At the r2SCAN meta-GGA level, Sr₃(BO₃)P (space group P6₃/mmc) shows a Sr phonon band center of 128 cm⁻¹, a B phonon band center of 897 cm⁻¹, a P phonon band center of 184 cm⁻¹ and an O phonon band center of 460 cm⁻¹. According to r2SCAN with spin–orbit coupling, free carriers (electrons) in ordered AgGaTe₁.₅S₀.₅ (space group C2) has a (PF/τ)_max (600 K, abs(S) ≥ 100 μV/K) of 3.4 ×10¹⁰ W/(m K² s) and a (PF/τ)_max (900 K, abs(S) ≥ 100 μV/K) of 9.0 ×10¹⁰ W/(m K² s).